Simulation summary

gas-phase reaction SeHPh → Se + C6H6; r2SCAN-D4//PBE0-D3(BJ) (remark: not checked against measurements; the program warned about an electronic state; the products need a change of spin); Δ‡H at 298 K (one step) 188.4 kJ/mol
gas-phase reaction HfCpCl3 + Si(OCH3)(OSiH3)3 → Hf(OSi(OSiH3)3)CpCl2 + CH3Cl, second reactant: a molecular model of a methoxy group; surface modeled: silica; PW6B95-D3(BJ)//ωB97X-D3(BJ) (remark: not checked against measurements); activation enthalpy at 298 K relative to the separated reactants on the singlet surface 164.2 kJ/mol
gas-phase reaction Al(CH2CHCH2)I2 → AlHI2 + CH2CCH2; optB88-vdW//PBE0-D3(BJ) (remark: the same calculation in ωB97M-V missed its lab check on main-group barriers); one-step enthalpy of activation, 298 K 161.7 kJ/mol
gas-phase silylation MoH2Cp2 + Si2H6 → MoH(SiH3)Cp2 + SiH4; PW6B95-D3(BJ)//ωB97X-D3(BJ) (remark: not checked against measurements; a lower saddle may exist); activation enthalpy at 298 K relative to the separated reactants on the singlet surface 161.6 kJ/mol
the gas-phase ligand exchange Ti(N(CH3)2)4 + SiH2Cl2 → Ti(N(CH3)2)3Cl + SiH2ClN(CH3)2; r2SCAN-D4//ωB97X-D3(BJ) (remark: not checked against measurements); activation enthalpy at 298 K relative to the separated reactants on the singlet surface 3.4 kJ/mol
homogeneous gas-phase silylation step MoCl5 + SiH4 → Mo(SiH3)Cl4 + HCl; PW6B95-D3(BJ)//ωB97X-D3(BJ) (ωB97X-V for some structures) (remark: not checked against measurements); enthalpy of activation at 298 K (doublet pathway, from separated reactants) 74.7 kJ/mol
abstraction reaction SiH2I2 + Cl → SiHI2 + HCl in the gas phase; CCSD(T)//ωB97X-D3(BJ) (remark: the same calculation in ωB97M-V missed its lab check on activation energies; a lower saddle may exist; its basis overbinds saddles with such heavy atoms, so the barrier is probably too low); enthalpy of activation at 298 K (doublet pathway, from separated reactants) -2.2 kJ/mol
gas-phase reaction SiMe(OMe)3 + HF → SiF(OMe)3 + CH4; PBE0-D3(BJ) (remark: not checked against measurements; the barrier from the reactants' complex may be much higher); H_TS − ΣH(separated reactants) at 298 K, one step 128.3 kJ/mol; entropy of activation at 298 K and 1 bar (elementary step, from separated reactants) -161 J/(mol K)
gas-phase reaction Rh(EtCp)(chd) → Rh(cyclo[CH2CHCHCHCHCH]) + EtCpH, EtCpH: 1-ethylcyclopentadiene, chd: 1,3-cyclohexadiene; ωB97M(2)//PBE0-D3(BJ) (remark: the same calculation in ωB97M-V missed its lab check on main-group barriers; the saddle lies below the separated products); one-step enthalpy of activation, 298 K 308.8 kJ/mol
gas-phase reaction CoCp(CO) + HOSiH2OSiH2OH → CoH(OSiH2OSiH2OH)Cp(CO), second reactant: a molecular model of a pair of neighbouring silanols; surface modeled: silica; ωB97M-V//ωB97X-D3(BJ) (remark: not checked against measurements; a proton relay through the neighboring OH wasn't searched, and can be far lower); activation enthalpy at 298 K relative to the separated reactants on the singlet surface 80.4 kJ/mol
gas-phase reaction (CH3)2NNH2 → CH3NCH2 + NH3; RPBE//PBE0-D3(BJ) (remark: the same calculation in ωB97M-V missed its lab check on main-group barriers); one-step enthalpy of activation, 298 K 268.7 kJ/mol
the gas-phase reaction WBr6 + H2 → WHBr5 + HBr; ωB97M-V (remark: not checked against measurements); H_TS − ΣH(separated reactants) at 298 K, one step 85.0 kJ/mol; single-step activation free energy from separated reactants at 298 K and 1 bar 118 kJ/mol; single-step activation free energy from separated reactants at 500 K and 1 bar 141 kJ/mol; single-step activation free energy from separated reactants at 700 K and 1 bar 165 kJ/mol; entropy of activation at 298 K and 1 bar (elementary step, from separated reactants) -112 J/(mol K)